When CoFe2O4 (space group Fd-3m, cubic) is calculated with PBE, the average volume per atom is 9.6 Å³/atom.
When ZrWSi (space group Ima2, orthorhombic) is calculated with PBEsol, the average volume per atom is 16.3 Å³/atom.